HISS gives substitutional Ag on the Ge site in rutile germanium oxide (overall spin moment 2 μB when the defect charge is -1, 1 μB when it is -2) (remark: such values missed their lab check) a ΔE_rel at q = -1, initial geometry q = -2 of 1.03 eV, a Huang–Rhys factor for lattice relaxation after the charge-state change -2 → -1, evaluated in charge state -1 of 15, an effective vibrational energy ħΩ of the charge -1 state along the -1/-2 configuration coordinate of 63 meV, a ΔE_rel at q = -2, initial geometry q = -1 of 1.02 eV, a Huang–Rhys factor for lattice relaxation after the charge-state change -1 → -2, evaluated in charge state -2 of 15 and an effective vibrational energy ħΩ of the charge -2 state along the -1/-2 configuration coordinate of 60 meV.

rev-vdW-DF2 gives SiH3Cl* → SiH3* + Cl* on the Si-terminated TaSi2(10-12) surface with 7.9 CH3O/nm² preadsorbed (in-plane cell area 1.53 nm²) (remark: this method missed its lab check on clean surfaces' barriers; the layer has a lower arrangement that the search missed; the surface itself rearranges; the search may have missed a lower arrangement of the layer; may include a further rebuilding of the surface; any barrier to entering the layer is left out; no saddle, and the path may rise further) a barrier along the proposed path, relative to the gas-phase reactant of -0.01 eV.

r2SCAN ΔSCF on r2SCAN+rVV10 geometries predicts that a Cl atom (in Cl3Si; bonded to Si; Cl-Si 2.05 Å) of the adsorbed product of the step Si2Cl6 → SiCl3* + SiCl3* (SiCl3 = trichlorosilyl) on 0.25 ML O(hcp)/Ru(0001)-(2×2) (surface coverage 0.99 nm⁻²) (remark: not checked against measurements; the product may have lower forms) has a BE(Cl 2p3/2) + Φ(adsorbate-free surface) − BE(Cl 2p3/2, Cl bonded to Si in Si2Cl6 gas) of -1.88 eV, a Cl 2p3/2 BE shift, initial-state part (adsorbate-free surface WF added, reference: Cl bonded to Si in gas-phase Si2Cl6) of -0.01 eV and an electronic relaxation part of the work-function-corrected chlorine 2p3/2 XPS shift vs. Cl attached to Si in Si2Cl6 vapour (Φ of the adsorbate-free surface added) of -1.87 eV.

r2SCAN + T-matrix and Boltzmann transport predicts that substitutional F on the O site in IGZO (ZnInGaO4) [R3m] (ordered cell, site: O (nearest neighbors 1 Ga, 3 Zn), charge state: +1, defect conc.: 1e20 cm^-3, carrier scattering excluded) (remark: this method missed its lab check on dopants that give free carriers; the defect's scattering is probably a little low; the real, disordered material conducts heat much less well) has an average phonon-defect relaxation rate 1/τ at 0.5 THz, force-constant change only of 0.0089 ns⁻¹ and an average phonon-defect relaxation rate 1/τ at 1 THz, force-constant change only of 0.26 ns⁻¹.

r2SCAN+rVV10 predicts that the band of the bend of OH bonded to Ti (mixed with the torsion of OH bonded to Ti; the 3rd highest in wavenumber of 4 such; 2 modes per cell) on hydroxylated anatase TiO2(001), with 4.7 terminal OH per nm² (1.3 nm² cell) (remark: the real surface's full reconstruction is left out) has a participation of the named motion in the band of 50 %.

r2SCAN+rVV10 gives the band of the symmetric N-H stretch of weakly hydrogen-bonded NH2 bonded to Hf and Si (one mode per cell) at the reacting site before the step N-HfCl2(NH2)* + NH3 → N-HfCl(NH2)2* + HCl (earlier: HfCl4 binds at N-H and loses Cl as HCl, then NH3 replaces the grafted group's Cl with NH2, releasing HCl) on (0001) surface of β-Si3N4 bearing 6.0 NH2 and 6.0 NH per square nanometer (in-plane cell area of 1.5 nm²) (remark: such values missed their lab check in r2SCAN+rVV10) a wave number (harmonic) of 3484 cm⁻¹ and a harmonic freq. (deuterated, H → D) of 2520 cm⁻¹.

HISS predicts that V_N near the HfO2/GaN(0001) interface (6.2 Å deep in GaN from interface 2, the N-polar (000-1) face of GaN in contact with HfO2, 4-fold Ga coordinated) (remark: one site in one model; a metastable level in HSE06; the same calculation in HSE06 missed its lab check) has an E_t − E_v (+3/+2), GaN of 1.10 eV and an E_t − E_v (+2/+1), GaN of 0.94 eV.

HSE06 on r2SCAN geometries gives InSb (F-43m) with Ga on 3.12% of the In sites (4.5×10²⁰ cm⁻³) (periodic array of neutral dopants, at the undoped r2SCAN+rVV10 lattice, no spin-orbit coupling) (remark: not checked against measurements) a doping-induced valence band edge shift (aligned at the host cores) of -0.006 eV, an unfolded spectral weight of the valence band maximum of 100 %, a VBM weight on Ga of 0.4 %, an energy shift of the bottom of the conduction band on doping, with the cores of the host atoms lined up of -0.046 eV, a spectral weight retained by the conduction band edge of 99 % and a CBM weight on Ga of 2.3 %.

ωB97M-V/SMD//B3LYP-D4 predicts that the second transition state in the aqueous cleavage of the Si-O bond of Si(OH)2-O in the ring Si(OH)2O(SiH2O) (a cluster model of strained SiO2) by H2PO4⁻ (3 further explicit waters, etchant at 1 mol/L, associative path; at this point: Si-O breaks) has a WBI of the Si–O bond to the leaving group of 0.31, an IAO partial charge of the central Si of 1.86 e and a net atomic charge of the leaving O from IAO population analysis of -1.03 e.

RPBE//rev-vdW-DF2 gives IrF* → Ir* + F* on Ir(100) an activation barrier relative to the adsorbed reactant of 1.56 eV.

HSE06-D3(BJ)//r2SCAN+rVV10 gives the etch reaction AlF3(s) + 3 Hdmae(g) → Al(dmae)3(g) + 3 HF(g) (dmae = 2-dimethylaminoethoxide) of bulk AlF3 [R-3c] (remark: only r2SCAN+rVV10 has a lab check's verdict) an overall reaction energy per atom removed of 2.94 eV.

PBEsol on HSE06 geometries gives a complex of substitutional N on the O site and an Al monovacancy in θ-aluminium oxide [C2/m] (charge 0, spin 1, on the Al site with 4 O at a mean 1.77 Å and the O site with 3 Al at a mean 1.83 Å, about Cs symmetry, nucleus: Al with 6 O at 1.84 to 2.02 Å, 2.64 Å from the atom with the most spin, mean of 2 alike) an aluminum-27 nuclear quadrupole coupling eQV_zz/h of 3.65 MHz and a ∫(ρ↑ − ρ↓) dV over the atom's Voronoi cell of 0.017 electrons.

HSE06 hybrid DFT gives an interstitial Be atom in diamond cubic elemental silicon [Fd-3m] (charge +1, spin 1/2, about D3d symmetry, nucleus: Be with 6 Si at 2.29 to 2.30 Å, part of the defect and with the most spin) a ⁹Be Fermi contact parameter of -13.9 MHz, a ⁹Be anisotropic hyperfine parameter b (A∥ = a + 2b) of -3.92 MHz, a quadrupole interaction constant eQV_zz/h for ⁹Be of 0.24 MHz, a ∫(ρ↑ − ρ↓) dV over the atom's Voronoi cell of 0.357 electrons, a s-orbital spin population in the atom's PAW sphere of 0.012 electrons and a p-orbital spin population in the atom's PAW sphere of 0.122 electrons.

r2SCAN meta-GGA predicts that molybdenum at the Σ5 (310)[001] symmetric tilt grain boundary in bcc tungsten (one segregated atom for every 0.79 nm² of boundary) (remark: this method missed its lab check) has a segregation energy at the preferred site with respect to the substitutional position in bulk W (negative = exothermic) of -0.11 eV.

r2SCAN meta-GGA predicts that an O atom (bonded to 1 In and 2 Ga; 3.06 Å from the defect) at an O vacancy holding one H (charge +1; as H on metal; the missing O was bonded to 2 In and 2 Ga; nearest metals Ga at 2.0 Å, In at 2.0 Å, In at 2.2 Å, Ga at 2.5 Å and Ga at 3.7 Å) in amorphous In-Ga oxide (In:Ga = 2:1) (remark: not checked against measurements; a learned potential made the glass; without the cell's charged background, about 0.2 eV higher per unit of positive charge; with the core hole its sign may differ) has an initial-state contribution to the O 1s binding energy shift from the average over O atoms in the defect-free film of 0.03 eV and an O 1s binding energy shift without final-state effects, relative to the same atom in the absence of the defect of -0.09 eV.

HSE06 hybrid DFT gives substitutional Ag on the Si site in 3C-carborundum [F-43m] (3C polytype, charge 0, spin 3/2, about Td symmetry, nucleus: Si with 4 C at 1.88 to 1.89 Å, 6.18 Å from the atom with the most spin, mean of 12 alike) a ∫(ρ↑ − ρ↓) dV over the atom's Voronoi cell of 0.004 electrons, a p-orbital spin population in the atom's PAW sphere of 0.002 electrons and a d-projected spin magnetization within the atom's PAW sphere of 0.001 electrons.

r2SCAN ΔSCF predicts that an O atom (neighbours Ga at 1.85 Å (which has 3 O), Zn at 2.01 Å (4 O), In at 2.33 Å (5 O), In at 2.46 Å (6 O); 2.61 Å from the defect) at an O vacancy holding one H (charge -1; as H on metal; the missing O was bonded to 1 Ga and 3 Zn; nearest metals Ga at 1.8 Å, Zn at 1.9 Å, Zn at 2.5 Å, Zn at 2.9 Å and Zn at 3.3 Å) in amorphous oxide with a metal composition of In:Ga:Zn = 2:1:3 (remark: not checked against measurements; a learned potential made the glass; it may ionize in a larger cell; metals trap two of the electrons, and in HSE06 such forms are almost never as stable as charge +1; without the cell's charged background, about 0.2 eV higher per unit of positive charge) has a ΔBE(O 1s) relative to the O mean in the defect-free film of 0.24 eV.

r2SCAN meta-GGA predicts that a Zn atom (bonded to 3 O; to 4 O without the defect; 1.77 Å from the defect) at an O vacancy (charge 0; the missing O was bonded to 1 In, 1 Ga and 2 Zn; nearest metals Ga at 1.3 Å, Zn at 1.8 Å, Zn at 1.9 Å, In at 2.4 Å and In at 3.3 Å) in amorphous In-Ga-Zn oxide (In:Ga:Zn = 2:3:1) (remark: such values missed their lab check; a learned potential made the glass) has a zinc-67 quadrupolar coupling C_Q of 11.8 MHz and a η (EFG) of 0.60.

r2SCAN on HSE06 geometries gives a complex of substitutional N on the O site and an interstitial H atom in cubic yttrium(III) oxide [Ia-3] (charge -1, spin 1/2, about C1 symmetry, nucleus: O with 4 Y at 2.22 to 2.29 Å, 2.25 Å from the atom with the most spin) (remark: this charge is never the stable one; in a test radical the isotropic part was over 25% off the all-electron value) an isotropic part of the ¹⁷O hyperfine tensor of -15.9 MHz and a uniaxial hyperfine constant b of the oxygen-17 nucleus (A∥ = a + 2b) of -3.68 MHz.

LAK on r2SCAN geometries predicts that an O atom (bonded to 3 Zn; to 4 Zn without the defect; 2.98 Å from the defect) at interstitial H (charge -1; as H on metal; nearest metals Zn at 1.6 Å, Zn at 1.7 Å, Zn at 2.4 Å, Zn at 2.5 Å and In at 3.1 Å) in amorphous InZnO_x (In/Zn = 1/5) (remark: such values missed their lab check; a learned potential made the glass; usually not the lowest form at this charge) has a ¹⁷O C_Q of -3.85 MHz.

rev-vdW-DF2 gives gaseous Rh(C12H21Si)(C5H11Si)2 (C12H21Si has SMILES Cc1c(C)c([Si](C)(C)C)[c-](C)c1C, C5H11Si has SMILES [CH-]=C[Si](C)(C)C) (corresponding to the crystal of space group P212121 with a primitive cell of 4 formula units) a dipole moment μ of 2.27 D and an average Rh-C bond distance of 2.209 Å.

rev-vdW-DF2 predicts that the band of the O-H stretch of hydrogen-bonded OH bonded to Si (one mode per cell) at the reacting site after the step O-HfBr3* + H2S → O-HfBr2(SH)* + HBr (earlier: HfBr4 binds at O-H and loses Br as HBr) on α-cristobalite SiO2(101) slab bearing 4.9 single silanols (≡Si-OH) per square nanometer of surface (in-plane cell area of 1.6 nm²) (remark: such values missed their lab check in r2SCAN+rVV10; the product may have lower forms) has a wave number (harmonic) of 3263 cm⁻¹.

PBEsol ΔSCF on r2SCAN+rVV10 geometries predicts that a C atom (bonded to 3 H and Si; one of 3 alike) of intact adsorbed SiMe3F on hydroxylated monoclinic HfO2(-111), with 2.3 terminal OH and 2.3 bridging OH per nm² (coverage 0.76 per nm²) (remark: its lab check passed, but had no case like this; at best metastable, as a reacted form is lower) has a BE(C 1s) relative to E_vac of the surface prior to adsorption (single-line experimental calibration) of 290.04 eV.

binary-encounter-Bethe (BEB) theory on G0W0 levels//ωB97X-D3(BJ) gives gaseous C2HF (name: fluoroacetylene) (remark: not checked against measurements) a total ionisation cross section σ_ion for 12 eV electrons of 0.102 Å², a total ionisation cross section σ_ion for 15 eV electrons of 0.614 Å², a total ionisation cross section σ_ion for 20 eV electrons of 1.43 Å², a total ionisation cross section σ_ion for 30 eV electrons of 3.00 Å², a total ionisation cross section σ_ion for 50 eV electrons of 4.50 Å² and a total ionisation cross section σ_ion for 70 eV electrons of 4.98 Å².